DFT results

LC-ωPBE-D3(BJ)/SMD//B3LYP-D4 with no outer waters predicts that the aqueous conversion of [Ru(C2H5O7P2)(H2O)4] (octahedral, doublet, ligand bound by 2 phosphoryl O, protonated at alcohol O and phosphoryl O) to [Ru(C2H5O7P2)(H2O)4] (octahedral, doublet, ligand bound by 1 alcohol O and 1 phosphoryl O, protonated at phosphoryl O ×2) (ligand, in any protonation state: 1-hydroxyethane-1,1-diphosphonate) (remark: not checked against measurements) has a standard-state Gibbs free energy change (25 °C) of 2.0 kJ/mol. PBE0-D3(BJ)/SMD//B3LYP-D4 with no outer waters predicts that the aqueous conversion of [Cu(C2H4NO2)2(H2O)] (square pyramidal, doublet, ligand bound by 2 amine N and 2 carboxyl O) to [Cu(C2H4NO2)2] (square planar, doublet, ligand bound by 2 amine N and 2 carboxyl O) (balanced by liquid water; ligand, in any protonation state: glycinate) (remark: not checked against measurements) has a standard-state Gibbs free energy change (25 °C) of -1.5 kJ/mol. ωB97M-V/SMD//B3LYP-D4 with 12 explicit outer waters and a learned potential's vibrations gives the aqueous conversion of [Fe(C10H12N2O8)(H2O)]⁻ (pentagonal bipyramidal, sextet, ligand bound by 2 amine N and 4 carboxyl O) to [Fe(C10H12N2O8)]⁻ (octahedral, sextet, ligand bound by 2 amine N and 4 carboxyl O) (balanced by liquid water; ligand, in any protonation state: ethylenediaminetetraacetate) (remark: not checked against measurements; unsure by about 10 kJ/mol; a ligand is largely a radical, so the oxidation state is only formal) a standard-state Gibbs free energy change (25 °C) of 47.0 kJ/mol. PBE0-D3(BJ)/SMD//B3LYP-D4 with no outer waters predicts that the aqueous conversion of [Ta(C4H5NO4)(OH)3] (distorted octahedral, singlet, ligand bound by 1 amine N and 2 carboxyl O) to [Ta(C4H6NO4)(OH)4] (octahedral, singlet, ligand bound by 2 carboxyl O, protonated at amine N) (balanced by liquid water; ligand, in any protonation state: L-aspartate) (remark: not checked against measurements) has a standard-state Gibbs free energy change (25 °C) of 19.6 kJ/mol. LC-ωPBE-D3(BJ)/SMD//B3LYP-D4 with no outer waters gives the aqueous conversion of [Cu(CH3S)(H2O)2] (distorted T-shaped, singlet, ligand bound by 1 thiol S) to [Cu(CH3S)(H2O)] (linear, singlet, ligand bound by 1 thiol S) (balanced by liquid water; ligand, in any protonation state: methanethiolate) (remark: not checked against measurements) a standard-state Gibbs free energy change (25 °C) of -8.7 kJ/mol. LC-ωPBE-D3(BJ)/SMD//B3LYP-D4 with no outer waters predicts that the aqueous conversion of [La(NH2OH)(H2O)7]³⁺ (dodecahedral, singlet, ligand bound by 1 O on N, protonated at amine N) to [La(NH2OH)(H2O)7]³⁺ (square antiprismatic, singlet, ligand bound by 1 amine N, protonated at O on N) (ligand, in any protonation state: hydroxylamine) (remark: not checked against measurements) has a standard-state Gibbs free energy change (25 °C) of 11.8 kJ/mol. ωB97M-V/SMD//B3LYP-D4 with no outer waters gives the aqueous conversion of [Cu(C4H5NO4)(H2O)3] (octahedral, doublet, ligand bound by 1 amine N and 2 carboxyl O) to [Cu(C4H5NO4)(H2O)2] (square pyramidal, doublet, ligand bound by 1 amine N and 2 carboxyl O) (balanced by liquid water; ligand, in any protonation state: iminodiacetate) (remark: not checked against measurements) a standard-state Gibbs free energy change (25 °C) of -4.6 kJ/mol. LC-ωPBE-D3(BJ)/SMD//B3LYP-D4 with no outer waters gives the aqueous conversion of [MoCl3(OH)2(H2O)]⁻ (octahedral, triplet) to [MoOCl3(H2O)]⁻ (square pyramidal, singlet) (balanced by liquid water) (remark: not checked against measurements) a standard-state Gibbs free energy change (25 °C) of 24.4 kJ/mol. LC-ωPBE-D3(BJ)/SMD//B3LYP-D4 with no outer waters gives the aqueous conversion of [Ga(C3H5NO2S)(H2O)3]⁺ (octahedral, singlet, ligand bound by 1 amine N, 1 carboxyl O and 1 thiol S) to [Ga(C3H6NO2S)(OH)(H2O)2]⁺ (trigonal bipyramidal, singlet, ligand bound by 1 carboxyl O and 1 thiol S, protonated at amine N) (balanced by liquid water; ligand, in any protonation state: L-cysteinate) (remark: not checked against measurements) a standard-state Gibbs free energy change (25 °C) of 8.4 kJ/mol. r2SCAN-D4/SMD//B3LYP-D4 with no outer waters gives the aqueous conversion of [Sn(SO4)(OH)2(H2O)3] (octahedral, singlet, ligand bound by 1 sulfuryl O) to [Sn(SO4)(OH)2(H2O)2] (octahedral, singlet, ligand bound by 2 sulfuryl O) (balanced by liquid water; ligand, in any protonation state: sulfate) (remark: not checked against measurements) a standard-state Gibbs free energy change (25 °C) of 18.6 kJ/mol. r2SCAN-D4/SMD//B3LYP-D4 with no outer waters gives the aqueous conversion of [BOF(OH)2]²⁻ (tetrahedral, singlet) to [BO2F]²⁻ (trigonal planar, singlet) (balanced with H2O(l)) (remark: not checked against measurements) a standard-state Gibbs free energy change (25 °C) of 2.6 kJ/mol. r2SCAN-D4/SMD//B3LYP-D4 with no outer waters gives the aqueous conversion of [In(C6H12NO4)(H2O)3]²⁺ (capped octahedral, singlet, ligand bound by 2 alcohol OH, 1 amine N and 1 carboxyl O, protonated at coordinated alcohol O ×2) to [In(C6H12NO4)(H2O)2]²⁺ (octahedral, singlet, ligand bound by 2 alcohol OH, 1 amine N and 1 carboxyl O, protonated at coordinated alcohol O ×2) (balanced by liquid water; ligand, in any protonation state: bicinate) (remark: not checked against measurements) a standard-state Gibbs free energy change (25 °C) of 18.1 kJ/mol. ωB97M-V/SMD//B3LYP-D4 with no outer waters predicts that the aqueous conversion of [Ga(HO2)2(H2O)4]⁺ (octahedral, singlet, ligand bound by 2 O, protonated at O ×2) to [Ga(HO2)2(H2O)3]⁺ (trigonal bipyramidal, singlet, ligand bound by 2 O, protonated at O ×2) (balanced by liquid water; ligand, in any protonation state: peroxide) (remark: not checked against measurements) has a standard-state Gibbs free energy change (25 °C) of 16.1 kJ/mol. PBE0-D3(BJ)/SMD//B3LYP-D4 with no outer waters predicts that the aqueous conversion of [MoO3(C2H3O2)(OH)]²⁻ (distorted trigonal bipyramidal, singlet, ligand bound by 1 carboxyl O) to [MoO3(C2H3O2)(OH)(H2O)]²⁻ (octahedral, singlet, ligand bound by 1 carboxyl O) (balanced by liquid water; ligand, in any protonation state: acetate) (remark: not checked against measurements) has a standard-state Gibbs free energy change (25 °C) of 21.0 kJ/mol. ωB97M-V/SMD//B3LYP-D4 with no outer waters predicts that the aqueous conversion of [CeO(H2O)6]²⁺ (pentagonal bipyramidal, singlet) to [CeO(H2O)5]²⁺ (octahedral, singlet) (balanced with H2O(l)) (remark: not checked against measurements) has a standard-state Gibbs free energy change (25 °C) of 8.7 kJ/mol. r2SCAN-D4/SMD//B3LYP-D4 with no outer waters gives the aqueous conversion of [Cu(C3H6NO2)(H2O)4]⁺ (octahedral, doublet, ligand bound by 1 amine N and 1 carboxyl O) to [Cu(C3H6NO2)(H2O)2]⁺ (square planar, doublet, ligand bound by 1 amine N and 1 carboxyl O) (balanced by liquid water; ligand, in any protonation state: β-alaninate) (remark: not checked against measurements) a standard-state Gibbs free energy change (25 °C) of 11.9 kJ/mol. PBE0-D3(BJ)/SMD//B3LYP-D4 with no outer waters gives the aqueous conversion of [Ga(NH3)5(H2O)]³⁺ (octahedral, singlet) to [Ga(NH3)5]³⁺ (trigonal bipyramidal, singlet) (balanced with H2O(l)) (remark: not checked against measurements) a standard-state Gibbs free energy change (25 °C) of 12.4 kJ/mol. ωB97M-V/SMD//B3LYP-D4 with no outer waters predicts that the aqueous conversion of [TiO(C2H3O2)2(H2O)2] (distorted pentagonal bipyramidal, singlet, ligand bound by 4 carboxyl O) to [Ti(C2H3O2)2(OH)2] (octahedral, singlet, ligand bound by 4 carboxyl O) (balanced by liquid water; ligand, in any protonation state: acetate) (remark: not checked against measurements) has a standard-state Gibbs free energy change (25 °C) of 5.7 kJ/mol. r2SCAN-D4/SMD//B3LYP-D4 with no outer waters gives the aqueous conversion of [Fe(C2H6O7P2)(H2O)4] (octahedral, quintet, ligand bound by 2 phosphoryl O, protonated at alcohol O and phosphoryl O ×2) to [Fe(C2H6O7P2)(H2O)3] (octahedral, quintet, ligand bound by 1 alcohol OH and 2 phosphoryl O, protonated at coordinated alcohol O and phosphoryl O ×2) (balanced by liquid water; ligand, in any protonation state: 1-hydroxyethane-1,1-diphosphonate) (remark: not checked against measurements) a standard-state Gibbs free energy change (25 °C) of 8.6 kJ/mol. ωB97M-V/SMD//B3LYP-D4 with 12 explicit outer waters and a learned potential's vibrations predicts that the aqueous conversion of [Sc(C2H5NO2)(OH)(H2O)4]²⁺ (pentagonal bipyramidal, singlet, ligand bound by 2 carboxyl O, protonated at amine N) to [Sc(C2H5NO2)(OH)(H2O)5]²⁺ (capped trigonal prismatic, singlet, ligand bound by 1 carboxyl O, protonated at amine N) (balanced by liquid water; ligand, in any protonation state: glycinate) (remark: not checked against measurements; unsure by about 10 kJ/mol) has a standard-state Gibbs free energy change (25 °C) of 3.0 kJ/mol. PBE0-D3(BJ)/SMD//B3LYP-D4 with no outer waters gives the aqueous conversion of [Ta(C6H6O7)(OH)3(H2O)] (distorted octahedral, singlet, ligand bound by 1 alcohol O and 1 carboxyl O, protonated at carboxyl O ×2) to [Ta(C6H5O7)(OH)2(H2O)] (octahedral, singlet, ligand bound by 1 alcohol O and 2 carboxyl O, protonated at carboxyl O) (balanced by liquid water; ligand, in any protonation state: citrate) (remark: not checked against measurements) a standard-state Gibbs free energy change (25 °C) of 20.0 kJ/mol. ωB97M-V/SMD//B3LYP-D4 with no outer waters predicts that the aqueous conversion of [Ca(C6H5O7)(H2O)5]⁻ (dodecahedral, singlet, ligand bound by 1 alcohol OH and 2 carboxyl O, protonated at coordinated alcohol O) to [Ca(C6H5O7)(H2O)3]⁻ (octahedral, singlet, ligand bound by 1 alcohol OH and 2 carboxyl O, protonated at coordinated alcohol O) (balanced by liquid water; ligand, in any protonation state: citrate) (remark: not checked against measurements) has a standard-state Gibbs free energy change (25 °C) of 3.8 kJ/mol. PBE0-D3(BJ)/SMD//B3LYP-D4 with no outer waters predicts that the aqueous conversion of [Ta(HPO4)(OH)3(H2O)2] (distorted octahedral, singlet, ligand bound by 1 phosphoryl O, protonated at phosphoryl O) to [Ta(H2PO4)(OH)4(H2O)] (octahedral, singlet, ligand bound by 1 phosphoryl O, protonated at phosphoryl O ×2) (balanced by liquid water; ligand, in any protonation state: phosphate) (remark: not checked against measurements) has a standard-state Gibbs free energy change (25 °C) of -4.0 kJ/mol. r2SCAN-D4/SMD//B3LYP-D4 with no outer waters gives the aqueous conversion of [Y(HPO4)(H2O)8]⁺ (capped square antiprismatic, singlet, ligand bound by 1 phosphoryl O, protonated at phosphoryl O) to [Y(HPO4)(H2O)7]⁺ (square antiprismatic, singlet, ligand bound by 1 phosphoryl O, protonated at phosphoryl O) (balanced by liquid water; ligand, in any protonation state: phosphate) (remark: not checked against measurements) a standard-state Gibbs free energy change (25 °C) of -6.0 kJ/mol. r2SCAN-D4/SMD//B3LYP-D4 with no outer waters predicts that the aqueous conversion of [Cu(C7H3NO4)(H2O)]⁻ (distorted T-shaped, singlet, ligand bound by 1 carboxyl O and 1 ring N) to [Cu(C7H3NO4)(H2O)]⁻ (square planar, singlet, ligand bound by 2 carboxyl O and 1 ring N) (ligand, in any protonation state: dipicolinate) (remark: not checked against measurements) has a standard-state Gibbs free energy change (25 °C) of -3.9 kJ/mol. ωB97M-V/SMD//B3LYP-D4 with no outer waters predicts that the aqueous conversion of [Fe(CH3N5)(OH)2(H2O)3]⁺ (distorted octahedral, sextet, ligand bound by 1 ring N, protonated at ring N) to [Fe(CH3N5)(OH)2(H2O)2]⁺ (square pyramidal, sextet, ligand bound by 1 ring N, protonated at ring N) (balanced by liquid water; ligand, in any protonation state: 5-aminotetrazolate) (remark: not checked against measurements) has a standard-state Gibbs free energy change (25 °C) of 10.1 kJ/mol. ωB97M-V/SMD//B3LYP-D4 with no outer waters gives the aqueous conversion of [HfCl(OH)(H2O)6]²⁺ (dodecahedral, singlet) to [HfCl(OH)(H2O)4]²⁺ (octahedral, singlet) (balanced with H2O(l)) (remark: not checked against measurements) a standard-state Gibbs free energy change (25 °C) of 8.5 kJ/mol. PBE0-D3(BJ)/SMD//B3LYP-D4 with no outer waters predicts that the aqueous conversion of [Ce(NH2O)(H2O)6]²⁺ (distorted dodecahedral, doublet, ligand bound by 1 O on N and 1 amine N) to [Ce(NH2O)(H2O)7]²⁺ (capped square antiprismatic, doublet, ligand bound by 1 O on N and 1 amine N) (balanced by liquid water; ligand, in any protonation state: hydroxylamine) (remark: not checked against measurements) has a standard-state Gibbs free energy change (25 °C) of 5.2 kJ/mol. ωB97M-V/SMD//B3LYP-D4 with 12 explicit outer waters and a learned potential's vibrations gives the aqueous conversion of [NbF6(H2O)]⁻ (capped trigonal prismatic, singlet) to [NbF6]⁻ (octahedral, singlet) (balanced by liquid water) (remark: not checked against measurements; unsure by about 10 kJ/mol) a standard-state Gibbs free energy change (25 °C) of 8.0 kJ/mol. PBE0-D3(BJ)/SMD//B3LYP-D4 with no outer waters predicts that the aqueous conversion of [Sr(C4H4O6)(H2O)7] (capped square antiprismatic, singlet, ligand bound by 2 carboxyl O, protonated at alcohol O ×2) to [Sr(C4H4O6)(H2O)5] (dodecahedral, singlet, ligand bound by 2 alcohol OH and 1 carboxyl O, protonated at coordinated alcohol O ×2) (balanced by liquid water; ligand, in any protonation state: L-tartrate) (remark: not checked against measurements) has a standard-state Gibbs free energy change (25 °C) of -20.7 kJ/mol. LC-ωPBE-D3(BJ)/SMD//B3LYP-D4 with no outer waters predicts that the aqueous conversion of [Sr(OH)(H2O)7]⁺ (distorted square antiprismatic, singlet) to [Sr(OH)(H2O)6]⁺ (pentagonal bipyramidal, singlet) (balanced with H2O(l)) (remark: not checked against measurements) has a standard-state Gibbs free energy change (25 °C) of 3.8 kJ/mol. PBE0-D3(BJ)/SMD//B3LYP-D4 with no outer waters predicts that the aqueous conversion of [CdF3(H2O)2]⁻ (distorted trigonal bipyramidal, singlet) to [CdF3(H2O)4]⁻ (pentagonal bipyramidal, singlet) (balanced with H2O(l)) (remark: not checked against measurements) has a standard-state Gibbs free energy change (25 °C) of 16.1 kJ/mol.